Mg2FeTeO6 [P1], at 300 K
functional: r²SCAN+U
median MFP of heat-carrying phonons: 39 nm
median vg of heat-carrying phonons: 3.6 km s⁻¹
median heat-carrier lifetime: 9.3 ps

rhombohedral SnSiO3 [R-3], calculated at 600 K
functional: r²SCAN+rVV10
median MFP of heat-carrying phonons: 69 nm
median vg of heat-carrying phonons: 3.1 km s⁻¹
median heat-carrier lifetime: 16 ps

LiNbO3-type ZnTiO3 [R3c], at 300 K
functional: r²SCAN
median MFP of heat-carrying phonons: 34 nm
median vg of heat-carrying phonons: 3.6 km s⁻¹
median heat-carrier lifetime: 8.5 ps

Ba2Cu2HfS5 [C2/m], at 300 K
functional: r²SCAN
median MFP of heat-carrying phonons: 17 nm
median vg of heat-carrying phonons: 2.1 km s⁻¹
median heat-carrier lifetime: 8.1 ps

triclinic Zr3HfSr4O12 [P-1], calculated at 300 K
functional: r²SCAN
median MFP of heat-carrying phonons: 30 nm
median vg of heat-carrying phonons: 3.1 km s⁻¹
median heat-carrier lifetime: 8.5 ps

tetragonal Cu2SrO2 [I41/amd], calculated at 300 K
functional: r²SCAN
median MFP of heat-carrying phonons: 9.4 nm
median vg of heat-carrying phonons: 1.9 km s⁻¹
median heat-carrier lifetime: 4.8 ps

BaTi4(PO4)6 [R-3], at 300 K
functional: r²SCAN
median MFP of heat-carrying phonons: 3.4 nm
median vg of heat-carrying phonons: 2.4 km s⁻¹
median heat-carrier lifetime: 1.6 ps

orthorhombic platinum diphosphide (PtP2) [Pnnm], calculated at 600 K
functional: r²SCAN
median MFP of heat-carrying phonons: 110 nm
median vg of heat-carrying phonons: 3.1 km s⁻¹
median heat-carrier lifetime: 32 ps

monoclinic HfGd2O5 [C2/c], calculated at 300 K
functional: r²SCAN
median MFP of heat-carrying phonons: 4.9 nm
median vg of heat-carrying phonons: 1.8 km s⁻¹
median heat-carrier lifetime: 2.7 ps

orthorhombic CuTmB5O10 [Ibam], calculated at 300 K
functional: r²SCAN
median MFP of heat-carrying phonons: 17 nm
median vg of heat-carrying phonons: 3.1 km s⁻¹
median heat-carrier lifetime: 5.8 ps

orthorhombic manganese tetraboride (MnB4) [Pnnm], calculated at 300 K
functional: r²SCAN
median MFP of heat-carrying phonons: 120 nm
median vg of heat-carrying phonons: 6.7 km s⁻¹
median heat-carrier lifetime: 17 ps

Mn2CrO4 [C2/c], at 600 K
functional: r²SCAN+U
median MFP of heat-carrying phonons: 37 nm
median vg of heat-carrying phonons: 3.5 km s⁻¹
median heat-carrier lifetime: 9.0 ps

orthorhombic Ag3LiO2 [Ibam], calculated at 300 K
functional: r²SCAN
median MFP of heat-carrying phonons: 6.7 nm
median vg of heat-carrying phonons: 1.6 km s⁻¹
median heat-carrier lifetime: 4.6 ps

Rb2CuBr2Cl2 [Cmce], at 300 K
functional: r²SCAN+rVV10
median MFP of heat-carrying phonons: 10 nm
median vg of heat-carrying phonons: 1.6 km s⁻¹
median heat-carrier lifetime: 5.3 ps

monoclinic Ba6TeSe3S2 [C2/m], calculated at 300 K
functional: r²SCAN+rVV10
median MFP of heat-carrying phonons: 38 nm
median vg of heat-carrying phonons: 1.8 km s⁻¹
median heat-carrier lifetime: 18 ps

orthorhombic neodymium cobaltite [Pnma], calculated at 300 K
functional: r²SCAN+U
median MFP of heat-carrying phonons: 62 nm
median vg of heat-carrying phonons: 3.2 km s⁻¹
median heat-carrier lifetime: 18 ps